Computed values

Cu2O (Pn-3m), As substituting for Cu, 1 in 16; PBEsol+SOC (remark: doubtful: the moment doesn't fit the electron count, so bands are partly filled on this k-mesh); net spin magnetic moment per cell 0.986 Bohr magnetons; max. atomic spin moment ms 0.185 Bohr magnetons; largest single-atom μ_orb (magnitude) 0.006 Bohr magnetons